Simulation summary

We ran r²SCAN on a Zn atom (bonded to 4 O; 3.04 Å from the defect) at interstitial H (charge -1; as H on metal; nearest metals Zn at 1.7 Å, Zn at 2.0 Å, Zn at 2.4 Å, Zn at 2.5 Å and Zn at 2.9 Å) in amorphous Ga-Zn-O with Ga:Zn = 1:5 (remark: such values missed their lab check; a learned potential made the glass; usually not the lowest form at this charge; the sign means little, as η is near 1) and found that its C_Q(⁶⁷Zn) is -21.1 MHz and its asymmetry ηQ of the quadrupole coupling tensor is 0.94.

When an In_Zn-Ag_Zn pair in wurtzite ZnO (charge 0, atom: Ag with 4 O at 2.25 to 2.37 Å, part of the defect) is calculated with PBEsol ΔSCF on r2SCAN geometries (remark: such values missed their lab check, which had only other elements), the ΔEB(Ag 3d) relative to Ag_Zn (q = -1) is 0.47 eV.

When CH2C(CH)CH2 adsorbed on Al-terminated Ni2Al3(10-11) is calculated with rev-vdW-DF2 (remark: this method missed its lab check), the energy of formation from CH4(g) and H2(g) is 2.78 eV.

We ran DD-PBE0 on HSE06 geometries on an O_i-Ti_In pair in c-In2O3 (charge +2, spin 1/2, on the In site with 6 O at a mean 2.19 Å, about C1 symmetry, nucleus: In with 6 O at 2.09 to 2.27 Å, 2.27 Å from the atom with the most spin) (remark: the isotropic part lacks core polarization) and found that its indium-115 isotropic HFC constant is -19.2 MHz and its axial hyperfine parameter b for indium-115 (with A∥ = a + 2b) is 0.66 MHz.

When the recoil ejection of S from the surface of initially clean Mo(100) with 15.2 S atoms added per nm² (one trajectory with 6.365 eV imparted along the outward normal to the topmost atom, S, held to the surface by 3 S-Mo bonds, 0.79 nm² surface cell at 0 K) is calculated with r2SCAN molecular dynamics, the local moment μ_S (within atomic spheres, t = 8.87 fs) is 0.00 μ_B, the local moment μ_S (within atomic spheres, t = 19.84 fs) is 0.00 μ_B, the local moment μ_S (within atomic spheres, t = 35.14 fs) is 0.69 μ_B, the local moment μ_S (within atomic spheres, t = 56.75 fs) is 0.94 μ_B and the local moment μ_S (within atomic spheres, t = 82.22 fs) is 1.01 μ_B.

When a V_Ga-Sc_Ga pair in hexagonal GaN (charge -2, spin 1/2, about C1 symmetry, nucleus: Ga with 4 N at 1.92 to 1.96 Å, 1.92 Å from the atom with the most spin, the higher in isotropic coupling's size of 2 such) is calculated with r2SCAN on HSE06 geometries (remark: the isotropic part lacks core polarization; in a test radical the isotropic part was over 25% off the all-electron value), the Fermi contact term for ⁶⁹Ga is -104 MHz and the ⁶⁹Ga anisotropic hyperfine parameter b (A∥ = a + 2b) is 1.08 MHz.

When a Mn adatom on Pt(111) (no reaction with the surface) is calculated with RPBE (remark: the same calculation in r2SCAN+rVV10 missed its lab check), the single-atom adsorption strength relative to the gas-phase atom (higher = more strongly bound) is 3.53 eV.

When the SiCl(CH3)3 + PH3 → CH3Si(CH3)2PH2 + HCl TS (protolysis, gas phase) (S = 0 pathway, step 2 of 2) is calculated with ωB97X-D3(BJ), the absolute frequency of the imaginary mode is 634 cm⁻¹, the length of the additional Cl-P bond between the two reactants is 2.97 Å, the order of the additional chlorine-phosphorus bond between the two reacting species from Mayer analysis is 0.19 and the sum of Hirshfeld charges on the atoms of the first reactant is -0.31 e.

We ran LAK on r2SCAN geometries on an In atom (bonded to 6 O at 2.05 to 2.43 Å) in amorphous In-Zn-O with In:Zn = 1:3 (defect-free quenched configuration #6) (remark: such values missed their lab check, which had only other elements; a learned potential made the glass; the sign means little, as η is near 1) and found that its ¹¹⁵In NQCC (C_Q) is -205 MHz.

When an O atom (bonded to 1 In, 2 Ga and 1 Zn; to 1 In, 1 Ga and 1 Zn without the defect; 2.60 Å from the defect) at interstitial H (charge -1; as H on metal; nearest metals Ga at 1.6 Å, Ga at 1.8 Å, Ga at 2.8 Å, In at 3.0 Å and Ga at 3.2 Å) in amorphous 1:2:1 indium-gallium-zinc oxide is calculated with HSE06 on r2SCAN geometries (remark: such values missed their lab check; a learned potential made the glass; usually not the lowest form at this charge), the ¹⁷O QCC (C_Q) is 1.21 MHz.

When beta-Ga2O3 (C2/m) containing 1.6×10²¹ vanadium atoms per cubic centimeter in place of 4.17% of its gallium atoms (periodic array of neutral dopants, site beside 6 O, at the undoped r2SCAN lattice, a competing form, moved to the site beside 4 O, site symmetry m) is calculated with r²SCAN (remark: not checked against measurements), the energy relative to the preferred form with site symmetry m is 0.74 eV, the average distance from V to its nearest neighbors is 1.885 Å, the shortest V nearest-neighbor distance is 1.848 Å, the max. V NN distance is 1.905 Å, the displacement of the V atom from its ideal lattice site is 0.12 Å and the total moment μ_tot per dopant is 2 μ_B.

We ran LAK on r2SCAN geometries on an O atom (bonded to 1 Ga and 3 Zn; 2.98 Å from the defect) at an O vacancy (charge 0; the missing O was bonded to 1 Ga and 3 Zn; nearest metals Ga at 1.4 Å, Zn at 1.7 Å, Zn at 1.7 Å, Zn at 2.3 Å and Zn at 3.3 Å) in amorphous In-Ga-Zn oxide (In:Ga:Zn = 1:1:2) (remark: such values missed their lab check; a learned potential made the glass) and found that its ¹⁷O QCC (C_Q) is -2.33 MHz.